{"compound": "CrW2O6", "space_group": "P3, no. 143", "method": "r2SCAN+U", "saturation magnetic polarisation Js [T]": 0.71}
{"compound": "YSc", "space_group": "C2/m", "method": "r2SCAN", "DOS at the Fermi level [per eV per atom]": 1.02}
{"compound": "Nb2PtN", "space_group": "Cmcm, no. 63", "method": "r2SCAN", "mean Bader atomic volume of niobium [Å3]": 12.6, "mean Bader atomic volume of platinum [Å3]": 19.3, "mean Bader atomic volume of nitrogen [Å3]": 10.0}
{"compound": "CoBe4Ga", "space_group": "F-43m, no. 216", "method": "r2SCAN", "E_f [eV/atom]": -0.19}